DFT results

rhombohedral InBiTl2S4 (R-3m, no. 166) by DFT-r2SCAN (remark: without LO-TO splitting) -> top zone-centre optical mode 266 cm-1
Ta2Mo2O11 (P-1) by HSEsol (remark: without LO-TO splitting) -> top zone-centre optical mode 1094 cm-1
monoclinic VAl2O5 (C2/c, no. 15) by DFT-r2SCAN (remark: without LO-TO splitting) -> top zone-centre optical mode 816 cm-1
orthorhombic UKS3 (Pnma, no. 62) by DFT-r2SCAN (remark: without LO-TO splitting) -> top zone-centre optical mode 415 cm-1
orthorhombic ZnBaSiS4 (Ama2, no. 40) by r²SCAN+rVV10 (remark: without LO-TO splitting) -> top zone-centre optical mode 546 cm-1
chalcopyrite ZnSiSb2 by r²SCANh (remark: without LO-TO splitting) -> top zone-centre optical mode 349 cm-1
orthorhombic TiLu2O5 (Cmcm, no. 63) by DFT-r2SCAN (remark: without LO-TO splitting) -> top zone-centre optical mode 756 cm-1
orthorhombic CmTiMoO6 (Pna21, no. 33) by r²SCAN+U (remark: without LO-TO splitting) -> top zone-centre optical mode 837 cm-1
Na6SrCaFe4(PO4)6 (R-3) by r²SCAN+U (remark: without LO-TO splitting) -> top zone-centre optical mode 1138 cm-1
B2P2O7F2 (P-1) by DFT-r2SCAN (remark: without LO-TO splitting) -> top zone-centre optical mode 1216 cm-1